DFT (r2SCAN) run on fcc Ir symmetric tilt Σ5 (210)/[001] GB with Pt solute, solute swapped for an Ir atom 2.8 Å from the plane of the boundary, one per 0.83 nm² of boundary area (remark: this method missed its lab check) finished: segregation energy relative to a substitutional site in bulk Ir (negative = favorable segregation) = -0.01 eV
RPBE run on Ti segregant at the Ta-terminated Ir(111)/WC-type TaN(0001) coincidence interface, A = 1.02 nm² per solute, coincidence lattice of 16:13 surface meshes, azimuthal rotation 13.9°, TaN strained by 2.7% and 2.7% (remark: not checked against measurements; an idealized interface, with no sites tried inside the TaN) finished: ΔE_seg for the most stable segregation site, bulk Ir substitutional reference (negative = attractive) = 0.12 eV